DFT results

Q: What does r²SCAN give for Zr$_2$Rh$_3$Cd (P$\bar{3}$m1, #164)?
A: The average interband ε₂ between 800 and 2500 nm is 25.

Task: estimate the r²SCAN result for EuRuOsP$_2$ (I$\bar{4}$m2, #119).
Answer: lightness in the CIE L*a*b* color space 70, a* (CIELAB colour) 1, colour coordinate b* 1 and CIELAB chroma C* 1